First-principles data

| Compound | Symmetry | Case | Method | Result |
|---|---|---|---|---|
| GeSi3O8 | Cmmm | +0.5% biaxial strain in the (001) plane | PBEsol | lowest zone-centre optic mode frequency (negative when imaginary) 202.9 1/cm; one-third of the trace of the high-frequency dielectric tensor 3.677; direction-averaged n(0) 1.918 |
| MgSiO<sub>3</sub> | #12 | (100) plane strained biaxially by +3%, remaining dimensions unchanged | rigid-ion Morse (force field) | lowest zone-centre optic mode frequency (negative when imaginary) 152.0 1/cm |
| Ti<sub>2</sub>BiLiO<sub>6</sub> | #25 | - | PBE | lowest zone-centre optic mode frequency (negative when imaginary) 63.60 1/cm |
| GaScSb<sub>2</sub> | #156 | cell parameters taken from AlGaSb<sub>2</sub> | PET-OMAD-S (machine-learned potential) | lowest zone-centre optic mode frequency (negative when imaginary) -28.83 1/cm |